First-principles data

According to r2SCAN, Ti4VGaTe2 (space group I4/mcm) has a maximum atomic magnetic moment μ_max of 1.36 μ_B, a μ_0M of 0.00 T and an unsigned degree of spin polarisation at E_F of 0.0 %.